First-principles data

When substitutional Sn on the Si site at the Si-core 90° Shockley partial in the basal plane of C1 Si1 [P6$_{3}$mc, no. 186] (4H polytype, Burgers vector 1/3⟨1-100⟩, line along ⟨11-20⟩, glide plane (0001), core structure: glide set, with the double-period reconstruction, one defect per 12.3 Å of line) is calculated with HSE06 on r²SCAN geometries (remark: not checked against measurements), the equilibrium charge state q at the dislocation core for E$_{F}$ = E$_{VBM}$ + E$_{g}$/2 is 0.00 e and the most stable charge state in the bulk with the Fermi level at mid-gap is 0.00 e.